{"compound": "bilayer-stepped 4H-SiC(000-1), otherwise H-saturated", "system": "reaction SiH4(g) → SiH3* + H* (dissociative adsorption; SiH3 goes to the C atom and H to the Si atom) at an atom of a step's edge and a top atom bonded to it (bare Si and bare C), 2.62 nm² supercell", "method": "r²SCAN+rVV10", "Si-C distance at the transition state (a bond that the reaction forms) [Å]": 2.68, "H-Si distance at the transition state (a bond that the reaction forms) [Å]": 1.76, "Si-H distance at the transition state (a bond that the reaction breaks) [Å]": 1.60, "lower bound on the transition state's imaginary frequency [cm-1]": 150}